First-principles data

crystal & symmetry & theory & calculated band gap [eV] \\
\hline
YFe2Ga2C & P4/mmm & HSE06 & 0.00 \\